Computed values

rev-vdW-DF2 predicts that huntite-type gadolinium iron borate has a Gd spin moment of 6.81 μB and a Fe spin moment of 3.76 μB.

rev-vdW-DF2 gives gadolinium scandate (GdScO₃) (Pnma, orthorhombic) a Gd spin moment of 6.79 μB.